Compound & System & Functional & Remark & Result \\
\hline
C_i defect near the interface of nitrided SiO$_2$ on the (11$\bar{2}$0) face of 4H-SiC & 0.9 Å into the amorphous SiO2 from interface 2, bonded to 1 N at charge +2, bonded to 1 H + 1 O + 2 Si at charge -2 & TASK & one site in one model; includes a wider rearrangement of the stack; the defect moves or rebonds away from this site; the same calculation in HSE06 missed its lab check & disproportionation energy U_eff for 2 D^q → D^(q+1) + D^(q−1), q = -1 0.85 eV \\
interstitial H near the a-HfO$_2$/a-SiO$_2$ interface & 1.8 Å into the amorphous HfO2 from interface 1, bonded to 1 O at charge +1, bonded to 2 Hf at charge -1 & TASK & one site in one model; the H stays a proton, with its electrons on the stack's own atoms; not converged with the cell's size; its depth differs with its charge; the same calculation in HSE06 missed its lab check & disproportionation energy U_eff for 2 D^q → D^(q+1) + D^(q−1), q = 0 -2.31 eV \\